| Formula | Space group | System | Theory | Result |
|---|---|---|---|---|
| Li$_2$InAlSeS$_3$ | P1 | -1.6% biaxial strain in the (001) plane | r2SCAN | strain energy 1.536 meV atom⁻¹; average in-plane stress (σ$_{xx}$ + σ$_{yy}$)/2 (tensile > 0) -0.714 GPa |
| Hg$_2$Zn$_3$Se$_4$Te | R3m | +1% biaxial strain in the (0001) plane, other dimensions held | SevenNet-l3i5+D3(BJ) (machine-learned potential) | strain energy 1.914 meV atom⁻¹; average in-plane stress (σ$_{xx}$ + σ$_{yy}$)/2 (tensile > 0) 1.132 GPa |
| stannite Cu$_2$HgSnS$_4$ | - | -2.4% uniaxial strain along [100] | MACE-MPA-0 (machine-learned potential) | strain energy 1.188 meV atom⁻¹; tension-positive uniaxial stress -0.690 GPa |
| Zr$_2$TaNbO$_8$F$_2$ | P2 | +2.25% biaxial strain in the (001) plane | r2SCAN | strain energy 12.74 meV atom⁻¹; average in-plane stress (σ$_{xx}$ + σ$_{yy}$)/2 (tensile > 0) 6.550 GPa |
| GaAs | - | +2% biaxial strain in the (110) plane, other dimensions held | SevenNet-0+D3(BJ) (machine-learned potential) | strain energy 8.135 meV atom⁻¹; average in-plane stress (σ$_{xx}$ + σ$_{yy}$)/2 (tensile > 0) 2.729 GPa |
| Sc5Al2N7 | R-3m | +1% biaxial strain in the (0001) plane | r2SCAN | strain energy 3.513 meV atom⁻¹; average in-plane stress (σ$_{xx}$ + σ$_{yy}$)/2 (tensile > 0) 5.270 GPa |
| RuIr$_5$ | Cmmm | +3% biaxial strain in the (001) plane, other dimensions held | SevenNet-l3i5 (machine-learned potential) | strain energy 54.29 meV atom⁻¹; average in-plane stress (σ$_{xx}$ + σ$_{yy}$)/2 (tensile > 0) 18.50 GPa |
| ScInAlN$_3$ | P3m1 | +1% biaxial strain in the (0001) plane | r²SCAN+rVV10 | strain energy 3.305 meV atom⁻¹; average in-plane stress (σ$_{xx}$ + σ$_{yy}$)/2 (tensile > 0) 5.023 GPa |
| Ca$_3$W$_2$N$_6$ | I4/mmm | -2.4% biaxial strain in the (001) plane | PET-MAD-S 1.6 (machine-learned potential) | strain energy 17.32 meV atom⁻¹; average in-plane stress (σ$_{xx}$ + σ$_{yy}$)/2 (tensile > 0) -8.540 GPa |
| SiC | Cmmm | -0.8% biaxial strain in the (001) plane | SCAN+rVV10 | strain energy 1.801 meV atom⁻¹; average in-plane stress (σ$_{xx}$ + σ$_{yy}$)/2 (tensile > 0) -2.427 GPa |
| Cu$_2$HgSiSeTe$_3$ | Cm | -3.6% uniaxial strain along [100], other dimensions held | AM05 | strain energy 9.900 meV atom⁻¹; tension-positive uniaxial stress -3.394 GPa |
| CdNiC$_2$O$_6$ | R-3 | -1% biaxial strain in the (0001) plane | SevenNet-0 (machine-learned potential) | strain energy 1.273 meV atom⁻¹; average in-plane stress (σ$_{xx}$ + σ$_{yy}$)/2 (tensile > 0) -1.923 GPa |